DFT results

the learned potential PET-MAD, at its own relaxed structure and not DFT's predicts that BaMo3As3 [P63/m] has a volume after relaxation with a machine learning potential of 22.71 Å^3/atom, a formation energy ΔEf with structures relaxed and evaluated by a machine-learned interatomic potential of -0.593 eV atom⁻¹ and a MLIP energy above competing phases (MLIP-relaxed structures) of -9 meV per atom.